Within DFT-r2SCAN, spinel MgRh₂O₄(100) surface (remark: may be polar) is found to have a surface energy of 1.9 J/m2.